Calculations on MoGaGe [P3₂12, no. 153] with r²SCAN yield a C11 of 328 GPa, a C12 of 75.2 GPa, a C13 of 92.9 GPa, a C33 of 406 GPa, a C44 of 106 GPa and a C15 of -3.1 GPa.

With r²SCAN, we obtain for Li2Ti3O7 [P21/m] a C46 of -8.6 GPa.

Calculations on Sr₃LaMn₂W₂O₁₂ [P1, no. 1] with r²SCAN+U yield a C11 of 225 GPa, a C12 of 104 GPa, a C13 of 113 GPa, a C22 of 198 GPa, a C23 of 101 GPa and a C33 of 224 GPa.

Calculations on CaScPt₂Ga₂ [P3̄m1, no. 164] with r²SCAN yield a C11 of 186 GPa, a C12 of 105 GPa, a C13 of 55.9 GPa, a C33 of 84.5 GPa, a C44 of 27.7 GPa and a C14 of 1.5 GPa.

With r²SCAN+rVV10, we obtain for rock-salt stannous telluride [Fm3̄m, no. 225] a C11 of 137 GPa, a C12 of 1.8 GPa and a C44 of 18.1 GPa. Experimentally, it has a C11 of 109.3 GPa (cubic, 293 K), a C12 of 7.5 GPa (298 K) and a C44 of 9.7 GPa (single crystal).

Calculations on MgRuP [Pnma, no. 62] with r²SCAN yield a C44 of 72.9 GPa, a C55 of 84.1 GPa and a C66 of 64.3 GPa.

Calculations on MgCoCr₄O₈ [I4̄m2, no. 119] with r²SCAN+U yield a C11 of 315 GPa, a C12 of 114 GPa, a C13 of 154 GPa, a C33 of 257 GPa, a C44 of 93.7 GPa and a C66 of 54.9 GPa.

With r²SCAN, we obtain for Ti₃Zn₄Al₂ [C2/m, no. 12] a C11 of 241 GPa, a C12 of 67.4 GPa, a C13 of 47.6 GPa, a C22 of 243 GPa, a C23 of 64.6 GPa and a C33 of 234 GPa.

With r²SCAN+rVV10, we obtain for Y6Bi2AsTe3 [C2/m] a C44 of 70.5 GPa, a C55 of 31.4 GPa, a C66 of 28.3 GPa, a C15 of 15.0 GPa, a C25 of -8.4 GPa and a C35 of -6.4 GPa.

Calculations on IrPt₄ [R3̄m, no. 166] with r²SCAN yield a C11 of 402 GPa, a C12 of 247 GPa, a C13 of 221 GPa, a C33 of 426 GPa, a C44 of 77.0 GPa and a C14 of -18.9 GPa.

Calculations on ScV₆Ge₆ [P6/mmm, no. 191] with r²SCAN yield a C11 of 302 GPa, a C12 of 84.9 GPa, a C13 of 82.8 GPa, a C33 of 285 GPa and a C44 of 108 GPa.

Calculations on C₁₆H₆F₁₀N₂ [P1̄, no. 2] with r²SCAN+rVV10 yield a C11 of 18.8 GPa, a C12 of 10.2 GPa, a C13 of 9.9 GPa, a C22 of 32.0 GPa, a C23 of 13.6 GPa and a C33 of 22.8 GPa.

Calculations on tetragonal perovskite potassium trifluoromanganate [I4/mcm, no. 140] with r²SCAN+U yield a C11 of 91.0 GPa, a C12 of 44.3 GPa, a C13 of 48.4 GPa, a C33 of 129 GPa, a C44 of 20.2 GPa and a C66 of 39.7 GPa.

With r²SCAN, we obtain for LaCu₃Si₂ [C2/m, no. 12] a C11 of 175 GPa, a C12 of 63.9 GPa, a C13 of 102 GPa, a C22 of 189 GPa, a C23 of 78.4 GPa and a C33 of 166 GPa.

With r²SCAN, we obtain for lanthanum tantalum oxynitride (LaTaON₂) [Pmc2₁, no. 26] a C11 of 402 GPa, a C12 of 150 GPa, a C13 of 138 GPa, a C22 of 329 GPa, a C23 of 78.7 GPa and a C33 of 228 GPa.

Calculations on CrVSe₄ [P6̄m2, no. 187] with r²SCAN+rVV10 yield a C11 of 133 GPa, a C12 of 41.5 GPa, a C13 of 10.8 GPa, a C33 of 41.7 GPa and a C44 of 10.2 GPa.

With r²SCAN, we obtain for Ni₃Si₄ [C2/m, no. 12] a C11 of 324 GPa, a C12 of 115 GPa, a C13 of 107 GPa, a C22 of 273 GPa, a C23 of 124 GPa and a C33 of 285 GPa.

With r²SCAN, we obtain for Pt₂AuB₂ [I4/mmm, no. 139] a C11 of 260 GPa, a C12 of 137 GPa, a C13 of 166 GPa, a C33 of 228 GPa, a C44 of 95.8 GPa and a C66 of 69.0 GPa.

With r²SCAN, we obtain for Ni₂PtCu₂Ga₂ [C2/m, no. 12] a C44 of 87.9 GPa, a C55 of 50.8 GPa, a C66 of 84.9 GPa, a C15 of -26.1 GPa, a C25 of 7.3 GPa and a C35 of 10.8 GPa.

With r²SCAN, we obtain for TiNbSn₄ [I4/mcm, no. 140] a C11 of 141 GPa, a C12 of 56.3 GPa, a C13 of 74.3 GPa, a C33 of 161 GPa, a C44 of 40.4 GPa and a C66 of 60.1 GPa.

With r²SCAN, we obtain for Ca3Be2TiSi2As6O20 [P-3c1] a C11 of 139 GPa, a C12 of 25.3 GPa, a C13 of 41.8 GPa, a C33 of 101 GPa, a C44 of 29.8 GPa and a C14 of 3.6 GPa.

Calculations on C₄H₅N₂SCl [Cmcm, no. 63] with r²SCAN+rVV10 (remark: elastically unstable) yield a C44 of 3.1 GPa, a C55 of -0.7 GPa and a C66 of 4.0 GPa.

Calculations on wurtz-stannite AgCd₂GaSe₄ [Pmn2₁, no. 31] with r²SCAN+rVV10 yield a C44 of 12.8 GPa, a C55 of 13.4 GPa and a C66 of 14.4 GPa.

With r²SCAN, we obtain for Ti₄C₃Sb [P6₃/mmc, no. 194] a C11 of 351 GPa, a C12 of 124 GPa, a C13 of 99.1 GPa, a C33 of 342 GPa and a C44 of 120 GPa.

With r²SCAN, we obtain for SrPO3F [P21/c] a C46 of -9.5 GPa.

Calculations on BaLa₈Co₄ [I4/m, no. 87] with r²SCAN yield a C11 of 34.4 GPa, a C12 of 23.6 GPa, a C13 of 26.3 GPa, a C33 of 48.5 GPa, a C44 of 12.2 GPa and a C66 of 14.8 GPa.

With r²SCAN, we obtain for LiTb₅Sn₃ [P6₃/mcm, no. 193] a C11 of 111 GPa, a C12 of 49.8 GPa, a C13 of 31.7 GPa, a C33 of 108 GPa and a C44 of 35.7 GPa.

With r²SCAN, we obtain for NbAuAl [P63/mmc] a C11 of 281 GPa, a C12 of 137 GPa, a C13 of 106 GPa, a C33 of 236 GPa and a C44 of 79.8 GPa.

With r²SCAN, we obtain for La2PdAu2 [C2/m] a C11 of 69.8 GPa, a C12 of 55.1 GPa, a C13 of 58.9 GPa, a C22 of 105 GPa, a C23 of 65.0 GPa and a C33 of 87.4 GPa.

With r²SCAN, we obtain for boron monophosphide (BP) [R3̄m, no. 166] a C11 of 416 GPa, a C12 of 59.5 GPa, a C13 of 33.5 GPa, a C33 of 422 GPa, a C44 of 152 GPa and a C14 of -20.0 GPa.

Calculations on C6H8CdN10O4 [C2/c] with r²SCAN+rVV10 yield a C11 of 66.4 GPa, a C12 of 22.5 GPa, a C13 of 18.9 GPa, a C22 of 28.6 GPa, a C23 of 15.1 GPa and a C33 of 18.9 GPa.

Calculations on BiSF [Pnma, no. 62] with r²SCAN+rVV10 yield a C11 of 108 GPa, a C12 of 55.6 GPa, a C13 of 31.5 GPa, a C22 of 142 GPa, a C23 of 20.9 GPa and a C33 of 52.2 GPa.